Calculated properties

InHgPTe in R3m, No. 160 was studied in PET-OMat-S (machine-learned potential), where its compression modulus equals 42 GPa.